Calculated properties

Task: estimate the PBEsol result for Be1 Mg1 P4 Pb1 Sn1 (space group I-4, No. 82).
Answer: bulk modulus 65 GPa

Q: What does PBEsol give for Ag1 Li6 Ni2 (space group C2/m, No. 12)?
A: The density of states within about 0.4 eV of the Fermi level is 0.414 states/eV per atom.

Task: estimate the PBEsol result for the (110) face of Cs3 Se2 Te2 (space group P-1, No. 2) (8.8-Å-thick slab).
Answer: surface energy 0.08 J/m²

Q: What does HSE06 give for TaAlB (space group Cmcm)?
A: The calculated band gap is 0.00 eV.

Task: estimate the r2SCAN result for the (010) face of N2 Sc1 Ti2 (space group Immm, No. 71) (10.3-Å-thick slab).
Answer: density of states within about 0.2 eV of the Fermi level 0.602 states/eV per atom

Q: What does r2SCAN+rVV10 give for Bi substituting for Te in Cd3HgTe4 (space group I-42m) (1 in 16) (remark: doubtful: it includes the strain energy of another functional's geometry)?
A: The substitution energy is 1.80 eV.

Q: What does PET-OMAD-S (machine-learned potential) give for a neutral Ca-on-Au antisite in CaAuCu4 (space group F-43m) (24-atom cell, from the pure elements)?
A: The defect formation energy is 0.84 eV.

Q: What does HSE06+D3(BJ) give for the point defect I_Se in Be1 Se1 (space group P4/nmm, No. 129) (1-in-16 replacement) (remark: doubtful: it includes the strain energy of another functional's geometry)?
A: The substitution energy is 3.03 eV.

Task: estimate the B3LYP result for Hg1 Mg1 O2 (space group R-3m, No. 166).
Answer: calculated widest gap near the Fermi level 3.936 eV and calculated gap between filled and empty levels 3.936 eV

Task: estimate the HISS result for the (110) surface of Zr3Te (space group P4/mmm) (7.8 Å film).
Answer: density of states within about 0.2 eV of the Fermi level 0.778 states/eV per atom

Task: estimate the PET-OMAD-S (machine-learned potential) result for the point defect Sn_Ga (site 2 of 3) in Cu1 Ga4 La2 Rh3 (space group P-4m2, No. 115) (1-in-16 replacement).
Answer: substitution energy 0.11 eV

Q: What does PET-OMat-S (machine-learned potential) give for the (010) face of Fe1 Pd5 (space group Cmmm, No. 65) (5.7-Å-thick slab)?
A: The surface energy is 1.47 J/m².